First-principles data

crystal	symmetry	functional	mean Sr–neighbor distance (12 nearest neighbors) [angstrom]
BaO$_9$SnSr$_2$Zr$_2$	Cmmm, orthorhombic	r²SCAN	2.916
BaBr$_3$Fe$_4$P$_3$Sr	Amm2, orthorhombic	GGA-PBEsol	3.340
BaSrTiSnO6	Pmmm	GGA-PBEsol	2.824
ordered Ba$_{0.5}$Sr$_{0.5}$Zr$_{0.5}$Ti$_{0.5}$O$_3$	Pmmm, orthorhombic	GGA-PBEsol	2.854